First-principles data

1. gas-phase dissociative electron attachment e⁻ + Ru(PhEt)(chd) → Ru(chd)⁻ + PhEt, PhEt: ethylbenzene, chd: 1,3-cyclohexadiene: ωB97M-V//ωB97X-D3(BJ) (remark: not checked against measurements) minimum energy thermochemically required for the reaction at 0 K 2.88 eV
2. gas-phase dissociative electron attachment e⁻ + MeSH → CH3⁻ + SH, parent molecule: methanethiol: CCSD(T)//ωB97X-D3(BJ) (remark: not checked against measurements) minimum energy thermochemically required for the reaction at 0 K 3.04 eV
3. gas-phase electron–InF(OH)$_2$ collision process yielding the In(OH)$_2$⁺ fragment ion, a neutral F atom and 2 free electrons: r2SCAN-D4//ωB97X-D3(BJ) (remark: not checked against measurements) minimum energy thermochemically required for the reaction at 0 K 12.29 eV
4. gas-phase electron–MgI(OH) collision process yielding the Mg(OH)⁺ fragment ion, a neutral I atom and 2 free electrons: B2GP-PLYP-D3(BJ)//ωB97X-D3(BJ) (remark: not checked against measurements) minimum energy thermochemically required for the reaction at 0 K 10.89 eV
5. the gas-phase dissociative ionization e⁻ + AlMe2(SiCl3) → AlMe2⁺ + SiCl3 + 2 e⁻: CCSD(T)//ωB97X-D3(BJ) (remark: not checked against measurements) minimum energy thermochemically required for the reaction at 0 K 9.41 eV
6. gas-phase DEA reaction CHI + e⁻ → CI⁻ + H: PBE0-D3(BJ)//ωB97X-D3(BJ) (remark: not checked against measurements; a ground state's spin is unsure) minimum energy thermochemically required for the reaction at 0 K 1.54 eV
7. gas-phase dissociative electron attachment e⁻ + PH2(iPr) → PH2⁻ + iPr: CCSD(T)//ωB97X-D3(BJ) (remark: not checked against measurements) minimum energy thermochemically required for the reaction at 0 K 1.62 eV
8. WF$_5$ + H⁺ + 2e⁻ channel in the electron ionization of gas-phase WHF$_5$: r2SCAN-D4//ωB97X-D3(BJ) (remark: not checked against measurements) minimum energy thermochemically required for the reaction at 0 K 15.84 eV
9. gas-phase dissociative ionization e⁻ + AsH(NHMe)2 → As(NHMe)2⁺ + H + 2 e⁻: ωB97M-V//ωB97X-D3(BJ) (remark: not checked against measurements) minimum energy thermochemically required for the reaction at 0 K 8.79 eV
10. the gas-phase dissociative electron attachment e⁻ + Ir(hfac)(cod) → Ir(cod)⁻ + hfac, cod: 1,5-cyclooctadiene, hfac: hexafluoroacetylacetonato: r2SCAN-D4//ωB97X-D3(BJ) (remark: not checked against measurements) minimum energy thermochemically required for the reaction at 0 K 4.93 eV
11. gas-phase dissociative ionization e⁻ + Al(EtCp)Me → AlMe⁺ + EtCp + 2 e⁻: ωB97M-V//ωB97X-D3(BJ) (remark: not checked against measurements) minimum energy thermochemically required for the reaction at 0 K 9.59 eV
12. gas-phase dissociative ionization e⁻ + HfBr(NMe2)2 → HfBr(NMe2) + NMe2⁺ + 2 e⁻: B2GP-PLYP-D3(BJ)//ωB97X-D3(BJ) (remark: not checked against measurements; the spin-orbit correction may lower a closed shell slightly too much; a ground state's spin is unsure; the ion is taken intact, though it has a lower isomer) minimum energy thermochemically required for the reaction at 0 K 12.77 eV
13. the gas-phase dissociative ionization e⁻ + PtI2 → PtI + I⁺ + 2 e⁻: ωB97M-V//ωB97X-D3(BJ) (remark: not checked against measurements; unsure, as CCSD(T) disagrees; includes a large, rough spin-orbit shift) minimum energy thermochemically required for the reaction at 0 K 12.47 eV
14. CClBrI + I⁺ + 2e⁻ channel in the electron ionization of gas-phase CClBrI$_2$: B2GP-PLYP-D3(BJ)//ωB97X-D3(BJ) (remark: this method's mean absolute error is over its lab check's limit) minimum energy thermochemically required for the reaction at 0 K 11.92 eV
15. the gas-phase dissociative electron attachment e⁻ + CrS3 → CrS2 + S⁻: PBE0-D3(BJ)//ωB97X-D3(BJ) (remark: not checked against measurements) minimum energy thermochemically required for the reaction at 0 K 0.92 eV
16. gas-phase dissociative electron attachment e⁻ + AsH2Me → AsH2⁻ + CH3: ωB97M-V//ωB97X-D3(BJ) (remark: not checked against measurements) minimum energy thermochemically required for the reaction at 0 K 1.45 eV
17. gas-phase ion-pair formation e⁻ + InF3(NCMe) → InF3⁻ + MeCN⁺ + e⁻, NCMe: acetonitrile: ωB97M-V//ωB97X-D3(BJ) (remark: not checked against measurements) minimum energy thermochemically required for the reaction at 0 K 10.52 eV
18. gas-phase DEA reaction CFBrI + e⁻ → CFI⁻ + Br: PBE0-D3(BJ)//ωB97X-D3(BJ) (remark: not checked against measurements) minimum energy thermochemically required for the reaction at 0 K 0.60 eV
19. gas-phase DEA reaction Si$_2$H$_5$Cl + e⁻ → SiH$_3$SiHCl⁻ + H, parent molecule: chlorodisilane: ωB97M-V//ωB97X-D3(BJ) (remark: not checked against measurements) minimum energy thermochemically required for the reaction at 0 K 1.55 eV
20. AlHF + H⁺ + 2e⁻ channel in the electron ionization of gas-phase AlH$_2$F: PBE0-D3(BJ)//ωB97X-D3(BJ) (remark: not checked against measurements) minimum energy thermochemically required for the reaction at 0 K 17.01 eV
21. the gas-phase dissociative electron attachment e⁻ + Nb(NtBu)(OH) → Nb(NtBu)⁻ + OH: B2GP-PLYP-D3(BJ)//ωB97X-D3(BJ) (remark: not checked against measurements; a ground state's spin is unsure; spin-contaminated) minimum energy thermochemically required for the reaction at 0 K 4.13 eV
22. O$_2$CH⁻ + In(O$_2$CH)$_2$ fragmentation channel in DEA to gaseous In(O$_2$CH)$_3$: B2GP-PLYP-D3(BJ)//ωB97X-D3(BJ) (remark: not checked against measurements) minimum energy thermochemically required for the reaction at 0 K 0.69 eV
23. F-atom loss on electron ionization of gaseous AlFCl2 (products: AlCl2⁺ + F + 2 e⁻): ωB97M-V//ωB97X-D3(BJ) (remark: not checked against measurements) minimum energy thermochemically required for the reaction at 0 K 14.35 eV
24. dissociative electron capture by gaseous TaF$_5$ to give TaF$_4$ + F⁻: PBE0-D3(BJ)//ωB97X-D3(BJ) (remark: not checked against measurements) minimum energy thermochemically required for the reaction at 0 K 2.66 eV
25. formation of a rearranged WH$_3$⁺ ion via e⁻ + WH$_4$ → WH$_3$⁺ + H + 2e⁻ in the gas phase: PBE0-D3(BJ)//ωB97X-D3(BJ) (remark: not checked against measurements; a ground state's spin is unsure) minimum energy thermochemically required for the reaction at 0 K 11.40 eV
26. the gas-phase dissociative ionization e⁻ + SiBrI3 → SiBrI2⁺ + I + 2 e⁻: PBE0-D3(BJ)//ωB97X-D3(BJ) (remark: not checked against measurements) minimum energy thermochemically required for the reaction at 0 K 10.23 eV
27. the gas-phase ion-pair formation e⁻ + Ge(allyl)Me3 → GeMe3⁺ + allyl⁻ + e⁻: B2GP-PLYP-D3(BJ)//ωB97X-D3(BJ) (remark: not checked against measurements) minimum energy thermochemically required for the reaction at 0 K 8.61 eV
28. electron-impact fragmentation of CF$_3$OCH$_3$ gas into the cation CF$_3$OCH$_2$⁺ and the atomic anion H⁻, parent molecule: methyl trifluoromethyl ether: CCSD(T)//ωB97X-D3(BJ) (remark: not checked against measurements) minimum energy thermochemically required for the reaction at 0 K 11.65 eV
29. the gas-phase ion-pair formation e⁻ + Rh(CO)2(NO) → Rh(CO)(NO)⁻ + CO⁺ + e⁻: CCSD(T)//ωB97X-D3(BJ) (remark: not checked against measurements; some of this molecule's thresholds have a large triples correction) minimum energy thermochemically required for the reaction at 0 K 14.10 eV
30. gas-phase dissociative ionization e⁻ + Hf(NMe2)(OMe) → Hf(NMe2) + OCH3⁺ (rearranged) + 2 e⁻: B2GP-PLYP-D3(BJ)//ωB97X-D3(BJ) (remark: not checked against measurements) minimum energy thermochemically required for the reaction at 0 K 12.44 eV
31. gas-phase dissociative ionization e⁻ + SbH2(SiMe3) → SbH2⁺ + SiMe3 + 2 e⁻: B2GP-PLYP-D3(BJ)//ωB97X-D3(BJ) (remark: not checked against measurements) minimum energy thermochemically required for the reaction at 0 K 11.23 eV
32. gas-phase DEA reaction CF$_3$COF + e⁻ → CF$_3$CO⁻ + F, parent molecule: trifluoroacetyl fluoride: B2GP-PLYP-D3(BJ)//ωB97X-D3(BJ) (remark: not checked against measurements) minimum energy thermochemically required for the reaction at 0 K 3.52 eV